Cu1 Nd3 S7 Si1 [P6$_3$] was studied in r²SCAN (remark: signs depend on the cell's orientation), where its e$_{14}$ component of the piezoelectric stress tensor equals -0.07 C m⁻², its e$_{15}$ component of the piezoelectric stress tensor equals -0.24 C m⁻², its e$_{31}$ component of the piezoelectric stress tensor equals -0.40 C m⁻² and its e$_{33}$ component of the piezoelectric stress tensor equals 0.69 C m⁻².
Within r2SCAN+rVV10 and r2SCAN, Au1 Ba1 P1 Sr1 [F-43m] (remark: signs depend on the cell's orientation) is found to have an e$_{14}$ component of the piezoelectric stress tensor of -0.18 C m⁻².
Within r²SCAN, Er3 Ga1 S6 [Cmc2$_1$] (remark: signs depend on the cell's orientation) is found to have an e$_{15}$ component of the piezoelectric stress tensor of 0.07 C m⁻², an e$_{24}$ component of the piezoelectric stress tensor of -0.01 C m⁻², an e$_{31}$ component of the piezoelectric stress tensor of -0.09 C m⁻², an e$_{32}$ component of the piezoelectric stress tensor of -0.20 C m⁻² and an e$_{33}$ component of the piezoelectric stress tensor of 0.14 C m⁻².
hexagonal WSi$_2$ was studied in r²SCAN (remark: signs depend on the cell's orientation), where its e$_{14}$ component of the piezoelectric stress tensor equals -0.77 C m⁻².
Al7 N8 Sc1 [Cm] was studied in r²SCAN (remark: signs depend on the cell's orientation), where its e$_{31}$ component of the piezoelectric stress tensor equals -0.01 C m⁻², its e$_{32}$ component of the piezoelectric stress tensor equals 0.08 C m⁻², its e$_{33}$ component of the piezoelectric stress tensor equals -0.06 C m⁻² and its e$_{35}$ component of the piezoelectric stress tensor equals -0.29 C m⁻².
Within r2SCAN+rVV10 and r2SCAN, MgHgTe2 [P-4m2] (remark: signs depend on the cell's orientation) is found to have an e$_{15}$ component of the piezoelectric stress tensor of -0.09 C m⁻² and an e$_{31}$ component of the piezoelectric stress tensor of -0.16 C m⁻².
6H-ZnS was studied in r²SCAN (remark: signs depend on the cell's orientation), where its e$_{15}$ component of the piezoelectric stress tensor equals -0.09 C m⁻², its e$_{31}$ component of the piezoelectric stress tensor equals -0.10 C m⁻² and its e$_{33}$ component of the piezoelectric stress tensor equals 0.16 C m⁻².
Within PBEsol+U, Eu1 Ge4 In2 Ir4 [I-42m] (remark: signs depend on the cell's orientation) is found to have an e$_{14}$ component of the piezoelectric stress tensor of 0.35 C m⁻² and an e$_{36}$ component of the piezoelectric stress tensor of -0.01 C m⁻².